Compound, Symmetry, Case, Theory, Remark, Result
tetragonal zircon BiVO4, I41/amd, -0.8% uniaxial strain along [100], r²SCAN, -, total energy per atom referenced to zero strain 0.511 meV per atom; uniaxial stress (tension positive) -1.455 GPa
Au₃CuAg₄Sb₄, I-42m, -, r²SCAN, -, average volume per atom 21 Å³ per atom
Hf₄CN, I-4m2, -, r²SCAN, -, average volume per atom 16 Å³ per atom
SnIn₂TeO₈, Cmmm, pressurized to 6 GPa, GGA-PBEsol, without LO-TO splitting, maximum zone-center phonon frequency (no LO-TO splitting) 766 cm^-1
niobium trialuminide (NbAl₃), R-3m, -, GGA-PBEsol, -, average volume per atom 16 Å³ per atom
AlBN₂, P-4m2, pressurized to 2.5 GPa, r²SCAN, -, average volume per atom 8 Å³ per atom
NiCo₂FeN, P4/mmm, -, r²SCAN, without LO-TO splitting, maximum zone-center phonon frequency (no LO-TO splitting) 728 cm^-1
Al₆Sc₂Y, P6/mmm, -, r²SCAN, -, average volume per atom 19 Å³ per atom
Y₂SrP, R-3m, in the CaY₂P lattice, optB88-vdW, -, theoretical bandgap 0.0 eV
GaNbO4, C2/m, +1.5% biaxial strain in the (010) plane, GGA-PBEsol, without LO-TO splitting, maximum zone-center phonon frequency (no LO-TO splitting) 876 cm^-1
AlNi₄PdP, P4/mmm, -, GGA-PBEsol, -, elastic stiffness coefficient c33 334.0 GPa; elastic stiffness coefficient c44 105.6 GPa; ν_H 0.293; polycrystalline longitudinal elastic wave velocity v_l 6.482 km/s; polycrystalline transverse sound velocity 3.504 km/s; θ_D^el 511.8 K
Zn₂Ca₂AsS₂Cl, Imm2, -, GGA-PBEsol, without LO-TO splitting, maximum zone-center phonon frequency (no LO-TO splitting) 421 cm^-1
Zn₂Hg₂CdSe₅, I-4m2, (001) in-plane biaxial strain of +2%, vdW-DF-cx, -, average volume per atom 26 Å³ per atom
Zn₃FeHf₂, R-3m, -, GGA-PBEsol, -, density ρ 11.20 g/cm^3; mean distance to the closest neighbouring atom 2.654 Å; lattice constant a 5.025 Å; c 12.39 Å; mean bond length between the Hf site and its 16 nearest neighbours 2.986 Å
yttrium niobate (YNbO₄), P2/c, pressurized to 7.5 GPa, r²SCAN, -, minimum optical phonon frequency ω_min at the Γ point (imaginary modes negative) 148.8 cm^-1; ε_∞ (isotropic average) 4.615; long-wavelength index of refraction (isotropic average) 2.148
Ni₄HgCa, F-43m, -, HSEsol, "doubtful: the cells may be in different spin or electronic states, so their differences needn't come from the stated change", density of states N(E) averaged over approximately E_F ± 0.2 eV 0.441 states/eV per atom
Ru2IrCuAl2, F222, -, SCAN+rVV10, -, density of states N(E) averaged over approximately E_F ± 0.2 eV 0.710 states/eV per atom
Tl2HfBr2I4, C2/m, -, GLLB-SC, -, directionally averaged hole effective mass (harmonic mean) 1.255 m_0
CaScAu2Ga2, P-3m1, -, r²SCAN, -, density of states N(E) averaged over approximately E_F ± 0.2 eV 0.372 states/eV per atom
In6Al2O, Fm-3m, on the lattice of Sc6Al2O, TM, doubtful, density of states N(E) averaged over approximately E_F ± 0.2 eV 0.411 states/eV per atom
In₅AlP₄Bi₂, P3m1, -, r2SCAN+D4, -, average volume per atom 28 Å³ per atom
Ag₂Au₃, I4/mmm, -, HSE, -, formation energy -0.1 eV per atom
GeSi₂, I-4m2, (001) in-plane biaxial strain of -1%, SCAN, -, theoretical minimum direct band gap 0.863 eV
Zn₄Au₃NiSr₂, Amm2, -, HSE, -, average volume per atom 21 Å³ per atom
LaAg5, P6/mmm, -, optB88-vdW, -, minimum optical phonon frequency ω_min at the Γ point (imaginary modes negative) -31.51 cm^-1
LiSr2AsO, P4/mmm, -, rMS-RPBEl, doubtful: the gap is so narrow that the bands may be inverted, directionally averaged hole effective mass (harmonic mean) 0.199 m_0
barium gallate (BaGa₂O₄), C2, -, GGA-PBEsol, -, average volume per atom 16 Å³ per atom
ordered W₀.₈Mo₀.₂C, P-6m2, -, GGA-PBEsol, -, "minimum optical phonon frequency ω_min at the Γ point (imaginary modes negative) 100.4 cm^-1; ρ_ab (phonon-limited, 300 K) 9.974 μΩ cm; c-axis resistivity due to electron-phonon scattering at 300 K 12.73 μΩ cm; electron-phonon coupling constant λ 0.157; electron mean free path (EMFP) at 300 K 23.81 nm"
In3Ga3AlP7, R3m, -, HSE12, -, theoretical bandgap 2.1 eV
Al₃Ga₂P₃Sb₂, Imm2, -, GGA-PBEsol, -, minimum optical phonon frequency ω_min at the Γ point (imaginary modes negative) 57.15 cm^-1
KRhSe2, R3m, -, HSE12, "doubtful: the k-points may have missed a band edge, or a crossing of bands", theoretical bandgap 2.1 eV
Mg₃BaO₄, Pm-3m, -, GGA-PBEsol, -, shear modulus (VRH average) 62.22 GPa; VRH-averaged elastic modulus E 157.3 GPa; ν_H 0.264; polycrystalline longitudinal elastic wave velocity v_l 6.763 km/s; polycrystalline transverse sound velocity 3.831 km/s; θ_D^el 533.6 K